DFT results

crystal	functional	remark	result
P-31c Ti6O(0001) on P63/mmc WSe2(0001)	r2SCAN+rVV10	this method failed a lab check: work of separation	work of separation 1.42 J/m^2
cubic Pt(111) grown on hexagonal BaNiO3(10-10)	r2SCAN+rVV10	this method failed a lab check: work of separation	work of separation 0.824 J/m^2
Fddd TiGe2(111) on P63/mmc NiSb(10-11)	r2SCAN+rVV10	-	work of separation 2.19 J/m^2; shortest distance across the interface 2.28 Å; contact potential difference -0.00223 eV
cubic LaPb3(100) grown on cubic TaN(100)	r2SCAN+rVV10	-	work of separation 1.53 J/m^2; shortest distance across the interface 2.59 Å; contact potential difference 0.106 eV
rhombohedral NiTiO3(0001) grown on cubic GaSb(111)A	r2SCAN+rVV10	-	work of separation 1.28 J/m^2; shortest distance across the interface 1.97 Å; dipole-induced potential shift at the interface -0.797 eV
monoclinic As2Te3(100) grown on rhombohedral ZrCl2(0001)	r2SCAN+rVV10	-	work of separation 0.159 J/m^2; shortest distance across the interface 3.49 Å; dipole-induced potential shift at the interface 0.0760 eV
hexagonal Mg(0001) grown on hexagonal MnSb(10-10)	r2SCAN+rVV10	-	work of separation 1.07 J/m^2; shortest distance across the interface 2.81 Å; contact potential difference -0.818 eV
tetragonal SrO2(001) grown on cubic GaAs(100)	r2SCAN+rVV10	-	work of separation 0.903 J/m^2; shortest distance across the interface 1.82 Å; dipole-induced potential shift at the interface -1.34 eV
tetragonal AgGaSe2(110) grown on orthorhombic GeS(100)	r2SCAN+rVV10	-	work of separation 0.291 J/m^2; shortest distance across the interface 2.68 Å; dipole-induced potential shift at the interface 0.377 eV
tetragonal CuBSe2(101) grown on cubic Ge(110)	r2SCAN+rVV10	-	work of separation 1.09 J/m^2; shortest distance across the interface 2.26 Å; dipole-induced potential shift at the interface -0.0435 eV
SnSe(010) (Cmcm) grown on tetragonal Ba2CaWO6(110)	r2SCAN+rVV10	-	work of separation 0.902 J/m^2; shortest distance across the interface 2.17 Å; dipole-induced potential shift at the interface 2.15 eV
orthorhombic LaLuO3(100) grown on cubic Cu2O(110), coincidence cell 2	r2SCAN+rVV10	-	work of separation 1.58 J/m^2; shortest distance across the interface 1.79 Å; dipole-induced potential shift at the interface -0.956 eV
tetragonal PbTiO3(100) grown on rhombohedral CaGa2As2(10-14)	r2SCAN+rVV10	-	work of separation 1.13 J/m^2; shortest distance across the interface 2.12 Å; dipole-induced potential shift at the interface -0.105 eV
cubic NaH(100) grown on cubic InP(110)	r2SCAN+rVV10	-	work of separation 0.533 J/m^2; shortest distance across the interface 1.87 Å; dipole-induced potential shift at the interface -2.06 eV
P63/mmc Zr(10-10) on Pnma LaBO3(101)	r2SCAN+rVV10	this method failed a lab check: work of separation	work of separation 1.59 J/m^2
cubic Al(111) grown on trigonal PdTe2(0001)	r2SCAN+rVV10	-	work of separation 1.06 J/m^2; shortest distance across the interface 2.72 Å; contact potential difference -0.797 eV
R-3m KTbS2(10-14) on I4/mmm Cs2HgO2(110)	r2SCAN+rVV10	-	work of separation 0.519 J/m^2; shortest distance across the interface 2.21 Å; dipole-induced potential shift at the interface 1.92 eV
hexagonal TaSi2(10-11) grown on tetragonal Y2BiO2(101)	r2SCAN+rVV10	-	work of separation 1.33 J/m^2; shortest distance across the interface 1.69 Å; contact potential difference 2.60 eV
P63mc PbI2(0001) on F-43m InSb(111)A	r2SCAN+rVV10	-	work of separation 0.251 J/m^2; shortest distance across the interface 3.47 Å; dipole-induced potential shift at the interface -0.186 eV
P4/nmm LaCuOSe(102) on C2/m BiSe2(100)	r2SCAN+rVV10	-	work of separation 0.863 J/m^2; shortest distance across the interface 2.51 Å; dipole-induced potential shift at the interface -0.633 eV
cubic Ni(111) grown on rhombohedral Ga2O3(0001)	r2SCAN+rVV10	this method failed a lab check: work of separation	work of separation 1.43 J/m^2
P-4m2 AlInAs2(112) [zincblende (110)] on P212121 Ag2SiO3(001)	r2SCAN+rVV10	-	work of separation 1.58 J/m^2; shortest distance across the interface 1.76 Å; dipole-induced potential shift at the interface -0.663 eV
Pm-3m LaAlO3(110) on Ima2 Ca2Al2O5(010)	r2SCAN+rVV10	-	work of separation 3.33 J/m^2; shortest distance across the interface 1.74 Å; dipole-induced potential shift at the interface 0.0294 eV
hexagonal Re(0001) grown on cubic Cu(111)	r2SCAN+rVV10	-	work of separation 3.97 J/m^2; shortest distance across the interface 2.48 Å; contact potential difference -0.0530 eV